Computed values

BaGeB2S6 [P1, No. 1], holes by r²SCAN + SOC → highest power factor over relaxation time (300 K) 21 ×10¹⁰ W/(m K² s), highest power factor over relaxation time (600 K) 24 ×10¹⁰ W/(m K² s), highest power factor over relaxation time (900 K) 24 ×10¹⁰ W/(m K² s)
YNi4Si [Cmmm] by r2SCAN (remark: without LO-TO splitting) → highest zone-center phonon frequency 388 cm-1